[PBEsol on r2SCAN+rVV10 geometries] unsupported (101) nanosheet comprising 8 cationic layers of m-ZrO2 (P21/c), with 3 H2O taken up on each face per 42 Å² cell (remark: not checked against measurements): energy relative to the bulk monoclinic (P21/c) phase and free H2O at 0 K = -11.8 meV per cation
[r2SCAN on r2SCAN+rVV10 geometries] T-phase (P42/nmc) Hf0.5Zr0.5O2 (100) film with 8 layers of metal ions and vacuum on both sides, indexed on a 3.6 × 3.6 × 5.2 Å cell, Hf and Zr in alternate planes, with 4 H2O taken up on each face per 37 Å² cell (remark: not checked against measurements; it may have no barrier to the lower form; only metastable): energy relative to the bulk monoclinic (P21/c) phase and free H2O at 0 K = -37.8 meV per cation